{"formula": "the reaction SiF* + H* → HF* + Si* on Co/Si-terminated CoSi2(110)", "xc": "optB88-vdW//rev-vdW-DF2", "remark": "the same calculation in rev-vdW-DF2 missed its lab check", "ΔE‡ from the separately adsorbed reactants [eV]": 2.39}
{"formula": "amorphous Ta2O5 with a surface OH density of 4.7 nm⁻²", "case": "O atom (in C9H21O3Ti; bonded to C and Ti; accepting an H bond from O; one of 3 alike) of the adsorbed product of the step O-H* + Ti(OiPr)4 → O-Ti(OiPr)3* + iPrOH, coverage = 0.79/nm2", "xc": "r2SCAN ΔSCF on r2SCAN+rVV10 geometries", "remark": "not checked against measurements; one small patch, and a learned potential made the glass; the surface is metastable, as it has a lower form; the product may have lower forms", "ΔEB O 1s vs. gas-phase Ti(OiPr)4 O bonded to C and Ti [eV]": -0.57, "initial-state part of the O 1s shift (relative to O bonded to C and Ti in gaseous Ti(OiPr)4) [eV]": 0.54, "final-state (screening) part of the O 1s shift (relative to O bonded to C and Ti in gaseous Ti(OiPr)4) [eV]": -1.11}
{"formula": "rutile (titanium(IV) oxide)", "case": "Mg_{Ti}-F_{O} pair, charge 0, spin 1/2, about C1 symmetry, nucleus: O with 3 Ti at 1.93 to 2.06 Å, 2.69 Å from the atom with the most spin, mean of 2 alike", "xc": "r2SCAN on HSE06 geometries", "remark": "this charge is never the stable one", "quadrupolar coupling constant χ of oxygen-17 [MHz]": 1.48, "Voronoi spin population of the atom [electrons]": 0.046}
{"formula": "pentatitanium trisilicide", "sg": "P63/mcm", "case": "migration of the C interstitial", "xc": "r²SCAN", "remark": "not checked against measurements; a lower path may have been missed", "migration energy Em along [001] excluding zero-point energy [eV]": 3.50, "[001] migration barrier ΔE_mig including zero-point vibrational energy (ZPVE) [eV]": 3.48}
{"formula": "copper", "sg": "Fm-3m", "case": "pair of substitutional vanadium (replacing copper) and interstitial oxygen atoms, 108-site supercell, pair separation 1.76 Å, 3 common host neighbors, O coordinated by 3 Cu", "xc": "RPBE on rescaled r2SCAN geometries", "remark": "not checked against measurements", "binding energy of the complex (positive if association is favoured) [eV]": 0.882}
{"formula": "cubic zinc monoselenide", "case": "Pb_{Zn}, total magnetic moment 1 μB for q = +1 and 0 μB for q = 0", "xc": "DD-r2SCAN", "(+/0) defect level above the top of the valence band [eV]": 1.05, "(+/0) defect level below the bottom of the conduction band [eV]": 1.76}
{"formula": "reaction N2H4* → 2 NH2* on Ru(10-15) precovered with 1.2 dmbd per nm²", "case": "1.69 nm² cell, dmbd: 2,3-dimethylbutadiene", "xc": "optB88-vdW//rev-vdW-DF2", "remark": "the same calculation in rev-vdW-DF2 missed its lab check on clean surfaces' barriers", "reaction barrier measured from the adsorbed reactant [eV]": 0.38, "reverse activation energy relative to the separately adsorbed products [eV]": 2.97}
{"formula": "dissociation of adsorbed Mo(C6H6)2 to adsorbed Mo(C6H6) and C6H6 on the Mo(110) surface with NH preadsorbed at a coverage of 9.1 nm⁻²", "case": "1.75 nm² surface supercell", "xc": "harmonic transition-state theory on rev-vdW-DF2", "remark": "this method missed its lab check on clean surfaces' barriers; the layer has a lower arrangement that the search missed; the barrier may be too high, as the path starts above the reactants' lowest state; the saddle has no imaginary mode on a rigid slab; any barrier to entering the layer is left out; DFT didn't follow the whole path; may be too fast, as any rise to the separated fragments isn't counted", "log₁₀ of the reaction probability per gas-surface collision at 300 °C, without blocking by the layer": -2.8}
{"formula": "H interstitial in amorphous In-W-O (In:W = 5:1)", "case": "charge -1, hydroxyl O bonded to In at 2.16, 2.18 and 2.40 Å, next O at 1.92 Å from H", "xc": "r²SCAN", "remark": "a learned potential made the glass; this method's wavenumbers just missed their lab check", "harmonic O-H stretching frequency [cm-1]": 3570, "length of the O–H bond [Å]": 0.976, "Bader charge of H [e]": 0.61}
{"formula": "a (100) superlattice of anatase TiO2 and HfO2", "case": "2 and 1 cation planes in turn, stress-free, space group Imma, the ideal anatase cell's axes", "xc": "PBEsol on r2SCAN+rVV10 geometries", "remark": "not checked against measurements; functionals give different space groups", "⟨Z*aa⟩ of O [e]": -3.08, "mean O BEC along b [e]": -2.99, "Born effective charge along c averaged over all O ions [e]": -2.74}
{"formula": "SiH3CH3 adsorbed on Si-terminated NbSi2(10-12) precovered with 6.5 Br per nm²", "case": "1.53 nm² cell", "xc": "rev-vdW-DF2", "remark": "this method missed its lab check on clean surfaces; the surface itself rearranges; an adsorbed state may be short-lived; it binds differently on the clean surface", "adsorption energy relative to that on the clean surface (positive = destabilized) [eV]": 0.57}
{"formula": "monoclinic zirconium(IV) oxide", "sg": "P21/c", "case": "F_{O}-Ca_{Zr} pair, charge 0, spin 1/2, on the O site with 3 Zr at a mean 2.09 Å, about C1 symmetry, nucleus: Zr with 7 O at 2.04 to 2.35 Å, 2.06 Å from the atom with the most spin", "xc": "DD-PBE0 on HSE06 geometries", "remark": "this charge is never the stable one", "⁹¹Zr nuclear quadrupole coupling constant (NQCC) [MHz]": 25.4, "Voronoi spin population of the atom [electrons]": -0.017}
{"formula": "InGaZnO4:Tl (R3m) at a doping concentration of 7.7×10²⁰ cm⁻³ (6.25% of Zn replaced)", "case": "Ga/Zn layer-separated ordering, supercell with neutral dopants, fixed undoped r2SCAN lattice, Wyckoff site symmetry 3m", "xc": "r²SCAN", "remark": "not checked against measurements", "average Tl nearest-neighbor distance [Å]": 2.168, "smallest first-neighbour distance around thallium [Å]": 2.131, "largest distance from Tl to a nearest neighbor [Å]": 2.181, "shift of Tl away from its nominal lattice site [Å]": 0.03, "average distance from the original host atom to its nearest neighbors before substitution [Å]": 1.987}
{"formula": "cubic aluminium arsenide", "case": "O_{As}-Be_{Al} pair, ground-state structure at each charge state q", "xc": "HSE06", "remark": "not checked against measurements", "formation energy relative to the unstrained crystal at -1.5% hydrostatic volume strain, defect charge 0 [meV]": -218, "formation energy relative to the unstrained crystal at +1.5% hydrostatic volume strain, defect charge 0 [meV]": 206, "ΔEf at -2% biaxial strain in the (001) plane, lowest-energy defect orientation, q = 0 [meV]": -324, "ΔEf at +2% biaxial strain in the (001) plane, lowest-energy defect orientation, q = 0 [meV]": 273, "strain-induced shift in formation energy for the lowest-energy defect orientation, uniaxial stress along [110], -1% strain, q = 0 [meV]": -124, "strain-induced shift in formation energy for the lowest-energy defect orientation, uniaxial stress along [110], +1% strain, q = 0 [meV]": 19}
{"formula": "tungsten silicide", "sg": "I4/mmm", "case": "vacancy-mediated Pd diffusion, on the W sublattice, in a pair with one W vacancy", "xc": "RPBE on r2SCAN geometries", "remark": "not checked against measurements; may not be converged with the cell's size", "vacancy–solute binding energy, positive for attraction [eV]": 0.32}
{"formula": "alpha-quartz silicon(IV) oxide", "case": "V_{O}-Sn_{Si} pair, ground-state structure at each charge state q", "xc": "DD-r2SCAN", "remark": "the supercell may bias an open shell's anisotropy; not checked against measurements", "formation energy shift per percent of tensile biaxial (001) strain, q = -1, at EF = EV [meV/%]": -45, "strain sensitivity of the defect formation energy under [100] uniaxial tensile stress, signed minimum over orientations (q = -1, Fermi level at VBM) [meV/%]": -42, "max. dE_f/dε over orientations (uniaxial stress ∥ [100], tensile ε > 0, q = -1, EF = E_VBM) [meV/%]": -2}
{"formula": "amorphous indium gallium zinc oxide with an atomic ratio of In:Ga:Zn = 1:3:6", "case": "13 O atoms (those within 4 Å of the defect) at an O vacancy (charge 0; the missing O was bonded to 2 Ga and 1 Zn; nearest metals Ga at 1.0 Å, Ga at 2.0 Å, Zn at 2.4 Å, Zn at 3.1 Å and Zn at 3.6 Å)", "xc": "r²SCAN", "remark": "not checked against measurements; a learned potential made the glass", "mean initial-state ΔEB(O 1s) relative to the same atoms with no defect [eV]": -0.06}
{"formula": "Ga3AlP4", "sg": "P-43m", "case": "Re_{Al}, ordered alloy, chemical potentials referenced to the elemental phases", "xc": "HSE06", "remark": "a hybrid suits this metal reservoir poorly; not checked against measurements", "formation energy for EF in the middle of the band gap [eV]": 3.00, "most stable charge state with the Fermi level at midgap [e]": 0.00, "formation energy at the VBM for charge state +2 [eV]": 2.42, "formation energy at the VBM for charge state +1 [eV]": 2.47, "formation energy at the VBM for charge state 0 [eV]": 3.00, "formation energy at the VBM for charge state -1 [eV]": 4.89}
{"formula": "niobium trialuminide", "sg": "I4/mmm", "case": "vacancy-mediated K diffusion, on the Al sublattice, in a pair with one Al vacancy", "xc": "PBEsol on r2SCAN geometries", "remark": "not checked against measurements", "vacancy–solute binding energy, positive for attraction [eV]": 0.36}
{"formula": "gas-phase ligand exchange Rh(hfac)(CO)2 + BH3 → RhH(CO)2 + BH2OC(CF3)(CHC(CF3)(O))", "case": "hfac: hexafluoroacetylacetonate", "xc": "transition-state theory with Eckart tunneling on ωB97M-V//ωB97X-D3(BJ)", "remark": "not checked against measurements; one step's saddle wasn't found in DFT; overstated, as the saddle lies below the reactants", "base-10 logarithm of the high-pressure-limit probability of reaction per collision at 100 °C": -0.8, "base-10 logarithm of the high-pressure-limit probability of reaction per collision at 200 °C": -1.6, "base-10 logarithm of the high-pressure-limit probability of reaction per collision at 300 °C": -2.1, "base-10 logarithm of the high-pressure-limit probability of reaction per collision at 400 °C": -2.4}
{"formula": "diffusion of the pair of substitutional S and a vacancy on Si sites along the (110) twin boundary in MnP-type NiSi", "xc": "RPBE", "remark": "not checked against measurements", "diffusion barrier along [001] [eV]": 1.74, "diffusion barrier along [1-10] [eV]": 1.74, "lowest activation energy for migration along the boundary minus that in the bulk [eV]": 0.38, "migration barrier in the easiest direction minus the bulk's, plus the segregation energy [eV]": -0.44}
{"formula": "wurtzite zinc monoxide", "sg": "P63mc", "case": "Br_{O}, ground-state structure at each charge state q", "xc": "HSE06", "remark": "not checked against measurements", "formation energy relative to the unstrained crystal at -1.5% hydrostatic volume strain, charge +1, Fermi energy at the valence band edge [meV]": 244, "formation energy relative to the unstrained crystal at +1.5% hydrostatic volume strain, charge +1, Fermi energy at the valence band edge [meV]": -237, "change in defect formation energy at -2% biaxial strain in the (001) plane for charge state +1, with the Fermi level at the VBM [meV]": 355, "change in defect formation energy at +2% biaxial strain in the (001) plane for charge state +1, with the Fermi level at the VBM [meV]": -370, "formation energy change ΔE_form at the VBM for defect charge +1 (uniaxial stress ∥ [100], -1% strain) [meV]": 66, "formation energy change ΔE_form at the VBM for defect charge +1 (uniaxial stress ∥ [100], +1% strain) [meV]": -36}
{"formula": "4H-SiC(11-20), clean before adsorbing 7.5 O nm⁻²", "case": "surface unit cell of 1.07 nm²", "xc": "r2SCAN+rVV10", "remark": "a rebuilt layer, which a real surface needn't reach; this method missed its lab check on level shifts", "energy of the highest occupied electronic state in the slab's upper half, with the vacuum level at zero [eV]": -5.60, "LUMO energy of the top half of the slab with respect to the vacuum level [eV]": -4.16}
{"formula": "aqueous oxidation of the Si-Si bond of SiH2(OH)-SiH3 (a silicon cluster model) by H2O2 with F⁻", "case": "nonconcerted oxidation, 3 additional explicit H₂O, 1 M preformed etchant complex", "xc": "PBE0-D3(BJ)/SMD//B3LYP-D4", "remark": "this method missed its lab check; the change with temperature is unreliable", "decadic logarithm of the Eyring–Polanyi rate per bond in s⁻¹ at 80 °C with the pre-formed etchant complex at 1 mol dm⁻³": 3.9}
{"formula": "GaAl3P4", "sg": "P-43m", "case": "Au_{Ga}, atomically ordered alloy", "xc": "r²SCAN", "Bader charge of the Au atom in charge state -1 [e]": -0.18, "Bader charge of the Au atom in charge state -2 [e]": -0.25}
{"formula": "hydroxylated monoclinic HfO2(-111), with 2.3 terminal OH, 2.3 bridging OH and 2.3 H2O per nm²", "case": "one impact of a neutral 25 eV Ar atom, incident along the normal, aimed at a point 0.1 Å from the highest Hf atom, on a line that passes 1.78 Å from O 1.0 Å below the top and 0.10 Å from Hf 2.1 Å below the top, slab at 0 K", "xc": "r2SCAN molecular dynamics", "remark": "one trajectory, not a mean", "largest depth attained by Ar along the inward normal from the uppermost host atom (negative above it) [Å]": 0.59, "closest-approach distance r_min of the projectile to any hydrogen atom [Å]": 2.23, "closest-approach distance r_min of the projectile to any hafnium atom [Å]": 1.58, "closest-approach distance r_min of the projectile to any oxygen atom [Å]": 2.08}
{"formula": "a-Ga-Zn-O (cation ratio Ga:Zn = 5:1)", "case": "Ga atom (bonded to 4 O; 3.75 Å from the defect) at interstitial H (charge -1; as a hydroxyl; nearest metals Ga at 2.3 Å, Zn at 2.4 Å, Ga at 2.6 Å, Ga at 3.1 Å and Zn at 3.2 Å)", "xc": "r²SCAN", "remark": "such values missed their lab check; a learned potential made the glass; metals trap two of the electrons", "⁷¹Ga quadrupole coupling constant (C_Q) [MHz]": -17.4, "quadrupolar asymmetry parameter ηQ": 0.53}
{"formula": "gas-phase dissociation YCl3(NMe3)⁻ → YCl2(NMe3)⁻ + Cl", "xc": "ωB97M-V//ωB97X-D3(BJ)", "remark": "not checked against measurements", "energy of dissociation at 0 K [eV]": 5.45}
{"formula": "amorphous indium gallium zinc oxide with an atomic ratio of In:Ga:Zn = 3:2:1", "case": "Ga atom (bonded to 4 O; 2.73 Å from the defect) at interstitial H (charge +1; as a hydroxyl; nearest metals Ga at 2.4 Å, In at 2.6 Å, Ga at 2.7 Å, Ga at 3.1 Å and Ga at 3.2 Å)", "xc": "HSE06 on r2SCAN geometries", "remark": "such values missed their lab check; a learned potential made the glass; includes a lasting rearrangement of the glass", "⁷¹Ga quadrupole coupling constant (C_Q) [MHz]": -12.1}
{"formula": "amorphous indium gallium zinc oxide with an atomic ratio of In:Ga:Zn = 2:3:1", "case": "O atom (of a hydroxyl; neighbours Ga at 1.89 Å (which has 4 O), Ga at 2.11 Å (5 O); H at 0.971 Å; 0.97 Å from the defect) at interstitial H (charge +1; as a hydroxyl; nearest metals Ga at 2.4 Å, Ga at 2.5 Å, Ga at 3.2 Å, Ga at 3.2 Å and In at 3.5 Å)", "xc": "r2SCAN with half a core hole", "remark": "such values missed their lab check; a learned potential made the glass; includes a lasting rearrangement of the glass", "ΔE_onset (O K-edge XAS, relative to the same atom without the defect) [eV]": 1.74, "E_centroid(with defect) − E_centroid(without defect) for the same atom's O K-edge absorption [eV]": 0.94}
{"formula": "the reaction CH3OH* → CH3* + OH* on Rh(211) precovered with 1.7 (Cp) per nm²", "case": "1.78 nm² cell", "xc": "rev-vdW-DF2", "remark": "the layer rearranges into a higher form than its reference, and a lower one may exist; the search may have missed a lower arrangement of the layer", "transition-state C–O bond length for the bond being broken [Å]": 2.05, "modulus of the imaginary harmonic frequency of the transition structure on a rigid slab [cm-1]": 559, "Q_ads^TS (Bader, net) [e]": -0.21, "ZPE difference between transition state and initial state [eV]": -0.14}
{"formula": "SiO2 on 4H-SiC(11-20)", "case": "Si atom (bonded to 3 C at 1.82 to 1.84 Å; 2.1 Å from the defect's centre; 6.9 Å into the 4H-SiC from the interface) at a C vacancy (charge +2; 6.9 Å into the 4H-SiC from the interface) in a stack", "xc": "r2SCAN ΔSCF on HSE06 geometries", "remark": "atoms' shifts narrowly missed their lab check; one small model of the interface; the frozen core made Si's shifts 12% too large in test molecules", "Si 2p core-level shift relative to the mean binding energy inside defect-free 4H-SiC [eV]": 0.96}